| crystal | system | method | remark | shift of the lowest split CBM level upon doping [eV] | unfolding weight of the lowest-energy CBM sublevel [%] | dopant-induced shift of the second-lowest CBM sublevel [eV] | CB-edge spectral weight in the 2nd-lowest split level [%] |
|---|---|---|---|---|---|---|---|
| F-43m BAs host with tellurium incorporated at 1.56% of the arsenic lattice positions (5.7×10²⁰ cm⁻³) | periodic array of neutral dopants, at the undoped r2SCAN lattice, no spin-orbit coupling | LAK on r²SCAN geometries | not checked against measurements | -0.073 | 81 | -0.012 | 18 |